Compound	Symmetry	Method	Remark	Formation enthalpy [eV per atom]
Al3PdSc2	R-3m	WC	doubtful: it includes the strain energy of another functional's geometry	-0.71
MoTa5	Cmmm	HSE06 hybrid DFT	doubtful: it includes the strain energy of another functional's geometry	-0.07
AlGa2PAs2	Imm2	PET-OMAD-S (machine-learned potential)	-	-0.38
Zn3AsBr3	Pm	OFR2	-	-0.77